First-principles data

When CsBiO₃ [No. 221] is calculated with DFT-LDA (remark: doubtful), the electronic density of states near the Fermi level (within about 0.2 eV) is 0.674 states/eV per atom.
We ran PET-OMat-S+D3(BJ) (machine-learned potential) on BiSbSeTe₂ [No. 160] and found that its K_0 is 44 GPa.
When WMo [No. 65] (+0.8% biaxial strain parallel to (100)) is calculated with CHGNet 0.3.0 (machine-learned potential), the wavenumber of the lowest-lying optical phonon at the Brillouin zone centre (negative if imaginary) is 80.63 1/cm.
We ran PBE+D3(BJ) on BiSbSTe2 [R3m] (-1% biaxial strain in the (0001) plane) and found that its volume per atom is 29 Å³ per atom.
When Cd₂Zn₂S₃Se [No. 160] (+3% uniaxial deformation along [0001]) is calculated with DFT (PBEsol) (remark: doubtful: the gap is so narrow that the bands may be inverted), the harmonic average of the effective mass of holes over crystal directions is 0.232 mₑ.
We ran GFN1-xTB (tight binding) on In₄PAs₂Sb [No. 25] and found that its wavenumber of the lowest-lying optical phonon at the Brillouin zone centre (negative if imaginary) is -29.45 1/cm.
When klockmannite CuSe [P63/mmc] (+3% biaxial strain in the (0001) plane) is calculated with DFT (PBE), the cell parameter a is 4.153 Å, the lattice parameter c is 17.36 Å, the density is 5.477 g/cm^3, the mean nearest-neighbour distance is 2.437 Å, the shortest center-to-vertex distance in the Se coordination polyhedron is 2.398 Å and the first-shell Se bond distance (max.) is 2.494 Å. In the lab, unstrained CuSe (klockmannite, P63/mmc) shows a = 3.93, c = 17.22 Å and a density of 6.122 g/cm³ (298 K, X-ray density).
We ran MACE-MPA-0 (machine-learned potential) on Ge₇C [No. 215] and found that its estimated Vickers hardness (empirical correlation) is 4.380 GPa, its polycrystalline P-wave velocity is 4.645 km/s, its polycrystalline transverse sound velocity is 2.312 km/s and its θ_D from elastic constants is 285.0 K.
When cubic BN is calculated with rev-vdW-DF2, the density is 3.474 g/cm^3, the mean nearest-neighbour distance is 1.568 Å, the cell parameter a is 3.620 Å and the min. NN distance for B is 1.568 Å. As measured, BN (F-43m) has a density of 3.45 g/cm³ (zincblende, experimental, not X-ray) and a = 3.616 Å (cubic, 300 K).
We ran PBE+D3(BJ) on a 2D slab of MgSnBr₆ and found that its electron affinity is 5.0 eV.
We ran DFT (PBE) on HfS₂ [No. 14] and found that its E − E(P42/nmc) is -176.1 meV/atom.
When VNiSi [No. 216] (using the TaNiSi cell parameters) is calculated with DFT-LDA, the electronic density of states near the Fermi level (within about 0.2 eV) is 1.433 states/eV per atom, the avg. Fermi velocity v_F is 1.237 10⁵ m/s, the electron spin polarization in an energy window around E_F is 81.29 % and the largest on-site spin moment is 0.763 μB.
We ran PET-MAD-S 1.6 (machine-learned potential) on Li₂HfWO₆ [No. 83] and found that its VRH shear modulus G is 88.80 GPa, its polycrystalline Young's modulus (Hill) is 222.6 GPa, its second-order elastic constant C11 is 232.6 GPa, its second-order elastic constant C12 is 120.8 GPa, its second-order elastic constant C13 is 49.75 GPa and its second-order elastic constant C33 is 474.8 GPa.
We ran PET-OMat-S (machine-learned potential) on BaSrMgReO₆ [No. 216] and found that its volume per atom is 13 Å³ per atom.
We ran MACE-MPA-0 (machine-learned potential) on ScNbIr6B [F-43m] and found that its E_f is -0.7 eV/atom.
We ran DFT-LDA on GeSi₄C₅ [No. 156] and found that its electron effective mass m* is 0.38 mₑ.
We ran HSE06@PBE on Na₅LiS₆ [No. 38] (+1.6% biaxial strain parallel to (010)) and found that its calculated energy gap is 1.7 eV.
We ran DFT (r2SCAN) on BaSrPb2O6 [Pmma] (Pmma order with 33% unlike pairs) and found that its volume per atom is 15 Å³ per atom.
We ran DFT (PBE) on MnFePd₂ [No. 119] (remark: not the ground state) and found that its net spin moment is 1.9 μ_B/atom.
When HfWTiO6 [Imm2] is calculated with MACE-MPA-0 (machine-learned potential), the volume per atom is 10 Å³ per atom.
We ran vdW-DF on In₂GaAlN₄ [No. 42] and found that its volume per atom is 14 Å³ per atom.
When Ti₂Cd [No. 139] (1.5 GPa) is calculated with DFT (PBE) (remark: doubtful: the average over energy may be far from the value at the Fermi level itself, and can even change the other way), the electronic density of states near the Fermi level (within about 0.2 eV) is 0.637 states/eV per atom.
We ran hybrid DFT (HSE06) on Ag2S [P43212] and found that its calculated energy gap is 0.7 eV. Measurements on Ag2S (α, monoclinic) find a band gap of 1.0 eV (298 K, approximate).
We ran DFT (PBE) on GeSi₈C [No. 44] ([010], [100] shear strain component = +3.38%) and found that its strain energy per atom is 3.211 meV/atom and its shear stress σ_s is 1.689 GPa.